compound, system, method, remark, "per-F average adsorption energy relative to gaseous HF minus one-half gaseous H2, negative if exothermic [eV]"
atomic F overlayer on the Si-terminated (10-12) facet of TaSi2, F coverage of 4.9 atoms/nm², rev-vdW-DF2, this method missed its lab check on pure metals, -1.25